Calculated properties

| formula | space group | theory | result |
|---|---|---|---|
| Mg4 Mn5 O24 V6 | I4̄, #82 | r2SCAN+U | calculated smallest valence-to-conduction band separation at the same k-point 2.23 eV |
| Na2MgSn | P63/mmc | hybrid DFT (HSE06) | calculated smallest valence-to-conduction band separation at the same k-point 0.50 eV; calculated Eg (with SOC) 0.12 eV |
| Ge9 Rb4 | I4mm, #107 | hybrid DFT (HSE06) | calculated smallest valence-to-conduction band separation at the same k-point 2.26 eV |
| gamma-aluminum oxyhydroxide | Cmc2₁, #36 | DFT (r2SCAN) | calculated smallest valence-to-conduction band separation at the same k-point 6.14 eV |
| ThTa2O7 | C2/m | hybrid DFT (HSE06) | calculated smallest valence-to-conduction band separation at the same k-point 4.27 eV |
| Co1 Li2 Mg1 N2 | I4̄2d, #122 | DFT (r2SCAN) | calculated smallest valence-to-conduction band separation at the same k-point 1.55 eV |
| rhodium vanadate | P4̄2₁m, #113 | hybrid DFT (HSE06) | calculated smallest valence-to-conduction band separation at the same k-point 1.44 eV |
| Br2 Cl4 Tc1 V1 | C2, #5 | r2SCAN+U+rVV10 | calculated smallest valence-to-conduction band separation at the same k-point 0.87 eV |
| Ag2 Fe1 O4 | Fd3̄m, #227 | DFT (r2SCAN) | calculated smallest valence-to-conduction band separation at the same k-point 0.42 eV |
| Li2Mn2OS2 | I4/mmm | r2SCAN+rVV10 | calculated smallest valence-to-conduction band separation at the same k-point 1.68 eV |
| Ba2 Cu1 O8 P2 | C2/m, #12 | DFT (r2SCAN) | calculated smallest valence-to-conduction band separation at the same k-point 1.94 eV |
| As1 Cd3 I3 | Pm, #6 | hybrid DFT (HSE06) | calculated smallest valence-to-conduction band separation at the same k-point 1.79 eV |